Simulation summary

We ran r2SCAN meta-GGA on Al₈Mo₂TaTi [#44] and found that its mean density of states in a window of roughly ±0.4 eV centred on EF is 0.564 states/eV per atom.

We ran HSE06 hybrid DFT on the hexagonal TbH₃O₃ (0001) surface (7.0 Å film) and found that its magnetization M is 0.86 μB per atom.

When the Na₂CsH₃ (010) surface [#71] (9.5 Å film) is calculated with DFT (PBEsol), the E_surf is 0.22 J/m2.

When MnCo2Al [Fm-3m] is calculated with r2SCAN meta-GGA, the mean density of states in a window of roughly ±0.4 eV centred on EF is 0.743 states/eV per atom, the DOS spin polarization near EF is 24.92 % and the largest on-site spin moment is 2.918 μ_B.

We ran GLLB-SC on BiCaBS₄ [#12] (remark: doubtful) and found that its me* is 0.48 m_0.

We ran PET-MAD-S 1.6 (machine-learned potential) on antifluorite Mg₂C and found that its V/N is 13.4 Å³ per atom.

When Au substituting for Ir in Y4RuIr [C2/c] (1 in 4) is calculated with optB88-vdW (remark: doubtful: it includes the strain energy of another functional's geometry), the substitutional energy is 0.48 eV.

We ran OFR2 on AgAuIn2O4 [P2/m] (remark: doubtful: it includes the strain energy of another functional's geometry) and found that its ΔH_mix relative to AgInO₂ (R3̄m) and AuInO₂ (R3̄m) is -12.67 meV per atom.

We ran HSE06 hybrid DFT on Cl substituting for S in CdCu₂SiS₂Se₂ [#5] (1 in 8) and found that its calculated widest DOS gap near the Fermi level EF is 1.568 eV and its calculated energy gap between occupied and unoccupied states is 0.000 eV.

When Zr substituting for W (next to 1 Ge and 9 Si) in MoW₃GeSi₇ [#44] (1 in 9) is calculated with r2SCAN+SOC, the mean density of states in a window of roughly ±0.4 eV centred on EF is 0.198 states/eV per atom.

We ran DFT (PBEsol) on CoMg₇Ge₆O₂₁ [#1] (far pair) (remark: doubtful: the cells may differ in a second way, such as a distortion that only some of them made, so their differences needn't come from the stated change) and found that its pair interaction energy (negative = attractive) is -0.121 eV.

We ran HSE06 hybrid DFT on the (10-10) surface of Mn3Cu4Ge2 [P-62m] (6.0 Å film) (remark: doubtful: it includes the strain energy of another functional's geometry) and found that its E_surf is 1.02 J/m2.